{"formula": "CaTi2SnO6", "sg": "Pmc21", "xc": "r2SCAN+rVV10", "formation enthalpy [eV atom⁻¹]": -3.0}
{"formula": "Mg₂VO₄ (magnesium vanadium oxide)", "sg": "I4₁/amd", "xc": "HSE06", "formation enthalpy [eV atom⁻¹]": -2.7}